rVV10 run on ZrMoSe2Te2 (P3m1) (remark: without LO-TO splitting) finished: highest phonon wavenumber at q = 0 (without LO–TO splitting) = 252 cm^-1
DFT-PBEsol run on Cs2KZrOH5 (I4mm), +1% uniaxial strain along [100] (remark: without LO-TO splitting) finished: highest phonon wavenumber at q = 0 (without LO–TO splitting) = 1436 cm^-1
DFT-r2SCAN run on β-tungsten monoboride (Cmcm), uniaxial strain ∥ [001]: -0.5% (remark: without LO-TO splitting) finished: highest phonon wavenumber at q = 0 (without LO–TO splitting) = 687 cm^-1
DFT-HSE06 run on MoAu6Zn (P4/mmm) (remark: without LO-TO splitting) finished: highest phonon wavenumber at q = 0 (without LO–TO splitting) = 160 cm^-1